LiLa4RhO8 in Cmmm / a test of r2SCAN's magnetic order (no splitting calculated) / HSE06-calculated average altermagnetic (AM) splitting of opposite-spin bands 0.000 eV
copper aluminum telluride in I$\bar{4}$2d / HSE06 / computed minimum direct band gap 2.22 eV / ρ$_{calc}$ 5.19 g/cm3 / E$_{hull}$ (compound itself excluded from the hull) -84 meV atom⁻¹ [experimental value: band gap = 2.06 eV, density = 5.5 g/cm³ (chalcopyrite)]
barium yttrium selenide BaY$_2$Se$_4$ in P2/m / HSEsol / formation energy from the elements -2.22 eV per atom
Li4Ba3Ge2N6 in C2/m / a learned potential, on a structure that the potential relaxed and DFT didn't / MLIP-relaxed volume (no DFT relaxation) 13.98 Å^3/atom / formation energy from a machine-learning potential on its own relaxed structure without DFT relaxation -0.642 eV per atom / MLP-predicted formation energy with respect to competing phases for a structure relaxed by the MLP only, without DFT 6 meV atom⁻¹
CoMnAsO6 in P42nm / PBE / formation energy from the elements -1.25 eV per atom
barium vanadium oxide Ba$_2$VO$_4$ in I4/mmm, double counting: following, kelvin: 600 / PBEsol+DMFT at 600 K / magnetic-ion share of the DMFT DOS at the gap edge where that share is smaller (0 if gapless or if a wide band sets the gap) 0.0 %
Cl5 F2 In1 Sc2 in C2/m / r2SCAN+rVV10 / formation energy from the elements -2.66 eV per atom
vanadium tungsten carbide VWC$_2$ in R3m / r2SCAN (remark: the magnetic order is undecided) / magnetic moment 0.03 μ_B/atom
lithium uranium nitride Li$_3$UN$_3$ in Pm$\bar{3}$m / PBE / formation energy from the elements -1.02 eV per atom
FeAsO4 in Cmcm, element: Li / r2SCAN+U / average lithium insertion voltage 3.25 V / interstitial lithium storage capacity 133 mAh/g
bismuth manganite in R3 / r2SCAN+U / largest site-resolved magnetic moment 3.83 μB / magnetization 0.75 T / modulus of the electron spin polarization P(E$_F$) 100 % [experimental value: BiMnO3 (monoclinic perovskite, C2): ordered moment = 3.2 μB (for Mn, 20 K, neutron powder diffraction); BiMnO3 (phase not stated): saturation moment per atom = 0.72 μB (polycrystal, bulk)]
uranium nickel antimonide U$_3$Ni$_3$Sb$_4$ in I$\bar{4}$3d / r2SCAN+rVV10 / formation energy from the elements -0.63 eV per atom
B2 O6 Ti1 Tl2 in R$\bar{3}$m / r2SCAN+rVV10 / magnetic moment 0.00 μ_B/atom
O7 S1 Si2 in C2 / r2SCAN0 / average volume per atom 12.9 Å^3/atom
α-TeO2 in P41212 / PBE / ρ$_{calc}$ 5.55 g/cm3 / E$_{hull}$ (compound itself excluded from the hull) 10 meV atom⁻¹ / cohesive energy E$_c$ 3.86 eV per atom [experimental value: density = 6 g/cm³ (α (paratellurite), single crystal), cohesive energy = 241.8 kcal/mol]
MgZnF4 in I41/a / HSE06 / computed electronic band gap 7.38 eV